Computed values

LAK on r²SCAN geometries predicts that a Zn atom (neighbours O at 1.94, 1.94, 1.96 and 2.06 Å; nearest metal Ga at 2.91 Å; 4.58 Å from the defect) at an O vacancy holding one H (charge 0; as H on metal; the missing O was bonded to 1 Ga and 3 Zn; nearest metals Zn at 1.9 Å, Zn at 2.1 Å, Ga at 2.1 Å, Zn at 3.0 Å and Ga at 3.3 Å) in gallium zinc oxide (amorphous, 1 Ga per 1 Zn) (remark: not checked against measurements; a learned potential made the glass; the structure isn't a minimum in HSE06; it may ionize in a larger cell; the isotropic part lacks core polarization; this form is never the stable one in HSE06) has an isotropic ⁶⁷Zn hyperfine coupling of 32.0 MHz, a principal ⁶⁷Zn hyperfine value (smallest in size) of 31.4 MHz, a principal ⁶⁷Zn hyperfine value (middle in size) of 32.1 MHz and a principal ⁶⁷Zn hyperfine value (largest in size) of 32.6 MHz.

r2SCAN predicts that a Zn atom (neighbours O at 1.96, 2.00, 2.12 and 2.20 Å; H at 1.88 Å; nearest metal Zn at 2.74 Å; 1.88 Å from the defect) at an O vacancy holding one H (charge 0; as H on metal; the missing O was bonded to 4 Zn; nearest metals Zn at 1.9 Å, Zn at 1.9 Å, Zn at 2.2 Å, Zn at 2.7 Å and Zn at 2.9 Å) in amorphous Ga-Zn oxide (Ga:Zn = 1:5) (remark: not checked against measurements; a learned potential made the glass; it may ionize in a larger cell; the isotropic part lacks core polarization; this form is never the stable one in HSE06) has an isotropic ⁶⁷Zn hyperfine coupling of 18.0 MHz, a principal ⁶⁷Zn hyperfine value (smallest in size) of 16.5 MHz, a principal ⁶⁷Zn hyperfine value (middle in size) of 17.2 MHz and a principal ⁶⁷Zn hyperfine value (largest in size) of 20.3 MHz.

LAK on r²SCAN geometries gives a Zn atom (neighbours O at 1.96, 1.97 and 2.10 Å; nearest metal In at 2.96 Å; 5.23 Å from the defect) at an O vacancy holding one H (charge 0; as H on metal; the missing O was bonded to 2 In and 2 Zn; nearest metals In at 2.0 Å, Zn at 2.1 Å, Zn at 2.3 Å, In at 2.6 Å and Zn at 2.7 Å) in indium zinc oxide (amorphous, 1 In per 3 Zn) (remark: not checked against measurements; a learned potential made the glass; it may ionize in a larger cell; the isotropic part lacks core polarization; this form is never the stable one in HSE06) an isotropic ⁶⁷Zn hyperfine coupling of 221 MHz, a principal ⁶⁷Zn hyperfine value (smallest in size) of 212 MHz, a principal ⁶⁷Zn hyperfine value (middle in size) of 215 MHz and a principal ⁶⁷Zn hyperfine value (largest in size) of 237 MHz.

LAK on r²SCAN geometries gives a Zn atom (neighbours O at 1.85, 1.90 and 1.93 Å; nearest metal Ga at 3.01 Å; 2.41 Å from the defect) at an O vacancy with one H 2.4 Å away (charge 0; as H on metal; the missing O was bonded to 2 In and 1 Zn; the metals nearest to the vacant site are In at 1.9 Å, In at 2.3 Å, Zn at 2.4 Å, In at 3.2 Å and Zn at 3.3 Å) in amorphous InGaZnO4 of low density (5.53 g/cm³) (remark: not checked against measurements; a learned potential made the glass; the isotropic part lacks core polarization; this form is never the stable one in HSE06) an isotropic ⁶⁷Zn hyperfine coupling of -1.8 MHz, a principal ⁶⁷Zn hyperfine value (smallest in size) of 0.9 MHz, a principal ⁶⁷Zn hyperfine value (middle in size) of -2.6 MHz and a principal ⁶⁷Zn hyperfine value (largest in size) of -3.6 MHz.

HSE06 on r²SCAN geometries predicts that a Zn atom (neighbours O at 1.88 and 1.93 Å; H at 1.74 Å; nearest metal Ga at 2.55 Å; 1.55 Å from the defect) at an O vacancy holding one H (charge 0; as H on metal; the missing O was bonded to 2 Ga and 1 Zn; nearest metals Zn at 1.6 Å, Ga at 1.9 Å, Ga at 2.1 Å, Zn at 3.1 Å and Zn at 3.5 Å) in amorphous Ga-Zn oxide (Ga:Zn = 1:2) (remark: not checked against measurements; a learned potential made the glass; the isotropic part lacks core polarization; this form is never the stable one in HSE06) has an isotropic ⁶⁷Zn hyperfine coupling of 58.2 MHz, a principal ⁶⁷Zn hyperfine value (smallest in size) of 44.9 MHz, a principal ⁶⁷Zn hyperfine value (middle in size) of 46.0 MHz and a principal ⁶⁷Zn hyperfine value (largest in size) of 83.6 MHz.

r2SCAN predicts that a Zn atom (neighbours O at 1.94, 2.01, 2.04 and 2.07 Å; nearest metal Zn at 2.89 Å; 5.28 Å from the defect) at an O vacancy (charge +1; the missing O was bonded to 2 Ga and 1 Zn; nearest metals Ga at 1.9 Å, Zn at 2.3 Å, Ga at 2.4 Å, Zn at 3.1 Å and Ga at 3.5 Å) in In-Ga-Zn oxide (amorphous, 1:1:2 metal atomic ratio) (remark: not checked against measurements; a learned potential made the glass; the isotropic part lacks core polarization; this form is never the stable one in HSE06) has an isotropic ⁶⁷Zn hyperfine coupling of 27.5 MHz, a principal ⁶⁷Zn hyperfine value (smallest in size) of 26.4 MHz, a principal ⁶⁷Zn hyperfine value (middle in size) of 27.0 MHz and a principal ⁶⁷Zn hyperfine value (largest in size) of 29.2 MHz.